Rb₃PbCl₅ (Pnma)
functional: r²SCAN+rVV10
electron DOS mass mde: 5.9 mₑ
CB effective density of states at 300 K: 3.6e+20 cm⁻³
CB1–CB2 separation: 0.00 eV
mh*: 6.4 mₑ
valence-band density-of-states effective mass: 7.8 mₑ
effective DOS Nv (T = 300 K): 5.5e+20 cm⁻³

Rb5Nb3OF18 (I4cm)
functional: r2SCAN
electron DOS mass mde: 8.2 mₑ
CB effective density of states at 300 K: 5.9e+20 cm⁻³
CB1–CB2 separation: 0.00 eV
valence-band density-of-states effective mass: 21 mₑ
effective DOS Nv (T = 300 K): 2.5e+21 cm⁻³
VB1–VB2 splitting: 0.00 eV